First-principles data

## CuSe in P42/mmc
PET-OMAD-S (machine-learned potential) results
minimum optical phonon frequency ω_min at the Γ point (imaginary modes negative): 99.86 1/cm